{"compound": "LaNiPO", "space_group": "P4/nmm", "system": "r2SCAN structure", "method": "HSE06 + Boltzmann transport with a constant mean free path", "remark": "the same calculation in r2SCAN missed its lab check; so anisotropic that a polycrystal's value can lie far from the mean; numerically unsure, as it hardly conducts in one direction", "apparent carrier density from the size of the mean Hall coefficient at 295 K [×10²² cm⁻³]": 9.89}
{"compound": "YB₁₂", "space_group": "Fm-3m", "system": "r2SCAN structure", "method": "HSE06 + Boltzmann transport with a constant mean free path", "remark": "the same calculation in r2SCAN missed its lab check", "apparent carrier density from the size of the mean Hall coefficient at 295 K [×10²² cm⁻³]": 1.32, "Hall mobility at 295 K per nm of mean free path [cm²/(V s)]": 2.54}
{"compound": "Lu₂Ir₃Si₅", "space_group": "Ibam", "system": "r2SCAN structure, axes c < a < b", "method": "LAK + Boltzmann transport with a constant mean free path", "remark": "the same calculation in r2SCAN missed its lab check", "apparent carrier density from the size of the mean Hall coefficient at 295 K [×10²² cm⁻³]": 1.60, "Hall mobility at 295 K per nm of mean free path [cm²/(V s)]": 1.34}
{"compound": "PdBi₂", "space_group": "I4/mmm", "system": "r2SCAN structure", "method": "r2SCAN+SOC + Boltzmann transport with a constant mean free path", "remark": "the same calculation in r2SCAN missed its lab check; without dispersion, so weakly bound layers or chains may lie too far apart; the lattice has imaginary phonons at 295 K in one or more functionals", "apparent carrier density from the size of the mean Hall coefficient at 295 K [×10²² cm⁻³]": 1.16, "Hall mobility at 295 K per nm of mean free path [cm²/(V s)]": 3.44}
{"compound": "LaRhZn", "space_group": "Pnma", "system": "r2SCAN structure, axes b < a < c", "method": "r2SCAN+SOC + Boltzmann transport with a constant mean free path", "remark": "the same calculation in r2SCAN missed its lab check; so anisotropic that a polycrystal's value can lie far from the mean", "apparent carrier density from the size of the mean Hall coefficient at 295 K [×10²² cm⁻³]": 1.91, "Hall mobility at 295 K per nm of mean free path [cm²/(V s)]": 1.32}
{"compound": "Pt₂Ga", "space_group": "Pmma", "system": "r2SCAN structure, axes b < c < a", "method": "HSE06 + Boltzmann transport with a constant mean free path", "remark": "the same calculation in r2SCAN missed its lab check", "apparent carrier density from the size of the mean Hall coefficient at 295 K [×10²² cm⁻³]": 0.698, "Hall mobility at 295 K per nm of mean free path [cm²/(V s)]": 1.57}
{"compound": "Pd3Tl2Se2", "space_group": "R-3m", "system": "r2SCAN structure", "method": "r2SCAN+SOC + Boltzmann transport with a constant mean free path", "remark": "the same calculation in r2SCAN missed its lab check", "apparent carrier density from the size of the mean Hall coefficient at 295 K [×10²² cm⁻³]": 4.37, "Hall mobility at 295 K per nm of mean free path [cm²/(V s)]": 0.546}
{"compound": "Li2CuSn2", "space_group": "I41/amd", "system": "r2SCAN structure", "method": "r2SCAN + Boltzmann transport with a constant mean free path", "remark": "this method missed its lab check", "apparent carrier density from the size of the mean Hall coefficient at 295 K [×10²² cm⁻³]": 1.24, "Hall mobility at 295 K per nm of mean free path [cm²/(V s)]": 2.97}
{"compound": "V₃Ga₂N", "space_group": "P4₁32", "system": "r2SCAN structure", "method": "LAK + Boltzmann transport with a constant mean free path", "remark": "the same calculation in r2SCAN missed its lab check; a lower, magnetic state may exist; the mean Hall coefficient's sign depends on the scattering that is assumed", "apparent carrier density from the size of the mean Hall coefficient at 295 K [×10²² cm⁻³]": 23.0, "Hall mobility at 295 K per nm of mean free path [cm²/(V s)]": 0.0590}
{"compound": "La₃V₂N₆", "space_group": "I4/mmm", "system": "r2SCAN structure", "method": "PBEsol + Boltzmann transport with a constant mean free path", "remark": "the same calculation in r2SCAN missed its lab check; so anisotropic that a polycrystal's value can lie far from the mean", "apparent carrier density from the size of the mean Hall coefficient at 295 K [×10²² cm⁻³]": 0.458, "Hall mobility at 295 K per nm of mean free path [cm²/(V s)]": 4.59}
{"compound": "NbPtSi", "space_group": "Pnma", "system": "r2SCAN structure, axes b < a < c", "method": "r2SCAN+SOC + Boltzmann transport with a constant mean free path", "remark": "the same calculation in r2SCAN missed its lab check", "apparent carrier density from the size of the mean Hall coefficient at 295 K [×10²² cm⁻³]": 1.98, "Hall mobility at 295 K per nm of mean free path [cm²/(V s)]": 1.41}
{"compound": "CrB-type VB", "system": "r2SCAN structure, axes c < a < b", "method": "HSE06 + Boltzmann transport with a constant mean free path", "remark": "the same calculation in r2SCAN missed its lab check", "apparent carrier density from the size of the mean Hall coefficient at 295 K [×10²² cm⁻³]": 0.858, "Hall mobility at 295 K per nm of mean free path [cm²/(V s)]": 5.01}
{"compound": "Pd₅CdSe", "space_group": "P4/mmm", "system": "r2SCAN structure", "method": "PBEsol + Boltzmann transport with a constant mean free path", "remark": "the same calculation in r2SCAN missed its lab check", "apparent carrier density from the size of the mean Hall coefficient at 295 K [×10²² cm⁻³]": 4.77, "Hall mobility at 295 K per nm of mean free path [cm²/(V s)]": 0.511}
{"compound": "HfIrSn", "space_group": "P-62m", "system": "r2SCAN structure", "method": "HSE06 + Boltzmann transport with a constant mean free path", "remark": "the same calculation in r2SCAN missed its lab check; so anisotropic that a polycrystal's value can lie far from the mean; numerically unsure, as it hardly conducts in one direction", "apparent carrier density from the size of the mean Hall coefficient at 295 K [×10²² cm⁻³]": 0.138}
{"compound": "Al₅Mo", "space_group": "R-3c", "system": "r2SCAN structure", "method": "r2SCAN+SOC + Boltzmann transport with a constant mean free path", "remark": "the same calculation in r2SCAN missed its lab check", "apparent carrier density from the size of the mean Hall coefficient at 295 K [×10²² cm⁻³]": 1.67, "Hall mobility at 295 K per nm of mean free path [cm²/(V s)]": 1.75}
{"compound": "IrGe", "space_group": "Pnma", "system": "r2SCAN structure, axes b < a < c", "method": "r2SCAN + Boltzmann transport with a constant mean free path", "remark": "this method missed its lab check; so anisotropic that a polycrystal's value can lie far from the mean", "apparent carrier density from the size of the mean Hall coefficient at 295 K [×10²² cm⁻³]": 4.04, "Hall mobility at 295 K per nm of mean free path [cm²/(V s)]": 1.39}
{"compound": "Ba₃Ir₄Ge₁₆", "space_group": "I4/mmm", "system": "r2SCAN structure", "method": "PBEsol + Boltzmann transport with a constant mean free path", "remark": "the same calculation in r2SCAN missed its lab check", "apparent carrier density from the size of the mean Hall coefficient at 295 K [×10²² cm⁻³]": 7.56, "Hall mobility at 295 K per nm of mean free path [cm²/(V s)]": 0.346}
{"compound": "Ag", "space_group": "Fm-3m", "system": "r2SCAN structure", "method": "PBEsol + Boltzmann transport with a constant mean free path", "remark": "the same calculation in r2SCAN missed its lab check", "apparent carrier density from the size of the mean Hall coefficient at 295 K [×10²² cm⁻³]": 9.32, "Hall mobility at 295 K per nm of mean free path [cm²/(V s)]": 0.784}
{"compound": "L12 Pt₃In", "space_group": "Pm-3m", "system": "r2SCAN structure", "method": "r2SCAN + Boltzmann transport with a constant mean free path", "remark": "this method missed its lab check", "apparent carrier density from the size of the mean Hall coefficient at 295 K [×10²² cm⁻³]": 2.52, "Hall mobility at 295 K per nm of mean free path [cm²/(V s)]": 2.54}
{"compound": "Zr2Cd", "space_group": "I4/mmm", "system": "r2SCAN structure", "method": "r2SCAN + Boltzmann transport with a constant mean free path", "remark": "this method missed its lab check", "apparent carrier density from the size of the mean Hall coefficient at 295 K [×10²² cm⁻³]": 2.19, "Hall mobility at 295 K per nm of mean free path [cm²/(V s)]": 2.20}
{"compound": "rock-salt SnP", "space_group": "Fm-3m", "system": "r2SCAN structure", "method": "HSE06 + Boltzmann transport with a constant mean free path", "remark": "the same calculation in r2SCAN missed its lab check", "apparent carrier density from the size of the mean Hall coefficient at 295 K [×10²² cm⁻³]": 2.63, "Hall mobility at 295 K per nm of mean free path [cm²/(V s)]": 2.58}
{"compound": "Ni2Ga3", "space_group": "P-3m1", "system": "r2SCAN structure", "method": "PBEsol + Boltzmann transport with a constant mean free path", "remark": "the same calculation in r2SCAN missed its lab check", "apparent carrier density from the size of the mean Hall coefficient at 295 K [×10²² cm⁻³]": 3.16, "Hall mobility at 295 K per nm of mean free path [cm²/(V s)]": 1.53}
{"compound": "L12 ZrRh₃", "system": "r2SCAN structure", "method": "HSE06 + Boltzmann transport with a constant mean free path", "remark": "the same calculation in r2SCAN missed its lab check", "apparent carrier density from the size of the mean Hall coefficient at 295 K [×10²² cm⁻³]": 4.60, "Hall mobility at 295 K per nm of mean free path [cm²/(V s)]": 1.69}
{"compound": "fcc Cs", "system": "r2SCAN structure", "method": "HSE06 + Boltzmann transport with a constant mean free path", "remark": "the same calculation in r2SCAN missed its lab check", "apparent carrier density from the size of the mean Hall coefficient at 295 K [×10²² cm⁻³]": 0.842, "Hall mobility at 295 K per nm of mean free path [cm²/(V s)]": 2.34}
{"compound": "Sc2Au2Sn", "space_group": "P4/mbm", "system": "r2SCAN structure", "method": "r2SCAN + Boltzmann transport with a constant mean free path", "remark": "this method missed its lab check; the bands' parts of the mean Hall coefficient nearly cancel, so unequal scattering could change even its sign; so anisotropic that a polycrystal's value can lie far from the mean", "apparent carrier density from the size of the mean Hall coefficient at 295 K [×10²² cm⁻³]": 3.44, "Hall mobility at 295 K per nm of mean free path [cm²/(V s)]": 0.981}
{"compound": "SrPd2Si2", "space_group": "I4/mmm", "system": "r2SCAN structure", "method": "r2SCAN+SOC + Boltzmann transport with a constant mean free path", "remark": "the same calculation in r2SCAN missed its lab check", "apparent carrier density from the size of the mean Hall coefficient at 295 K [×10²² cm⁻³]": 17.0, "Hall mobility at 295 K per nm of mean free path [cm²/(V s)]": 0.331}
{"compound": "CaPdSn", "space_group": "Pnma", "system": "r2SCAN structure, axes b < a < c", "method": "r2SCAN + Boltzmann transport with a constant mean free path", "remark": "this method missed its lab check", "apparent carrier density from the size of the mean Hall coefficient at 295 K [×10²² cm⁻³]": 2.70, "Hall mobility at 295 K per nm of mean free path [cm²/(V s)]": 1.15}
{"compound": "Mg2Rh5GeB2", "space_group": "P4/mbm", "system": "r2SCAN structure", "method": "PBEsol + Boltzmann transport with a constant mean free path", "remark": "the same calculation in r2SCAN missed its lab check", "apparent carrier density from the size of the mean Hall coefficient at 295 K [×10²² cm⁻³]": 0.573, "Hall mobility at 295 K per nm of mean free path [cm²/(V s)]": 3.65}
{"compound": "Rh3Te4", "space_group": "C2/m", "system": "r2SCAN structure, axes b < c < a", "method": "r2SCAN + Boltzmann transport with a constant mean free path", "remark": "this method missed its lab check", "apparent carrier density from the size of the mean Hall coefficient at 295 K [×10²² cm⁻³]": 1.61, "Hall mobility at 295 K per nm of mean free path [cm²/(V s)]": 1.84}
{"compound": "LuCoGe₂", "space_group": "Cmcm", "system": "r2SCAN structure, axes a < c < b", "method": "PBEsol + Boltzmann transport with a constant mean free path", "remark": "the same calculation in r2SCAN missed its lab check; so anisotropic that a polycrystal's value can lie far from the mean", "apparent carrier density from the size of the mean Hall coefficient at 295 K [×10²² cm⁻³]": 3.81, "Hall mobility at 295 K per nm of mean free path [cm²/(V s)]": 1.29}
{"compound": "Li3In2", "space_group": "R-3m", "system": "r2SCAN structure", "method": "LAK + Boltzmann transport with a constant mean free path", "remark": "the same calculation in r2SCAN missed its lab check", "apparent carrier density from the size of the mean Hall coefficient at 295 K [×10²² cm⁻³]": 1.71, "Hall mobility at 295 K per nm of mean free path [cm²/(V s)]": 2.13}
{"compound": "BaPt₂Ga₂", "space_group": "P2₁/c", "system": "r2SCAN structure, axes b < c < a", "method": "LAK + Boltzmann transport with a constant mean free path", "remark": "the same calculation in r2SCAN missed its lab check; so anisotropic that a polycrystal's value can lie far from the mean", "apparent carrier density from the size of the mean Hall coefficient at 295 K [×10²² cm⁻³]": 1.09, "Hall mobility at 295 K per nm of mean free path [cm²/(V s)]": 1.77}